Simulation summary

Formula	Symmetry	System	Functional	Result
monoclinic Zr4BN	C2/m, No. 12	-	r2SCAN	incompressibility 139 GPa
tetragonal Ti3TaN4	I4/mmm, No. 139	-	r2SCAN	volume 10 Å³ per atom
rhombohedral V4Cd2C3	R-3m, No. 166	spin polarization neglected	r2SCAN	formation energy from the elements -0.4 eV atom⁻¹
triclinic TcSi7Se8S7F	P1, No. 1	-	r²SCAN+rVV10	magnetic moment per atom 0.2 μB/atom